DFT results

| Compound | System | Theory | Length of its Cl-Si bond to the surface (before the kick) [Å] | Bader charge of the kicked Cl (before the kick) [e] |
|---|---|---|---|---|
| Si(110) with an on-top H monolayer (one per top Si) plus an additional 4.8 HCl per nm² | recoil ejection of Cl from the surface, momentum imparted along the outward normal to the topmost atom, Cl, held to the surface by 1 Cl-Si bond, 1.25 nm² surface cell at 0 K | r2SCAN | 2.06 | -0.75 |